Within ωB97X-D3(BJ), gaseous AlBr3(NCMe)⁺ (doublet, cation of: (acetonitrile)tribromoaluminium) is found to have a shortest Al–Br bond length (central atom to ligand) of 2.192 Å, a longest centre–ligand distance r_max(Al–Br) of 2.320 Å, an Al–N distance of 1.909 Å, a smallest Br–Al–Br bond angle of 77 degrees, a max. bond angle Br-Al-Br of 125 degrees and a min ∠Br-Al-N of 107 degrees.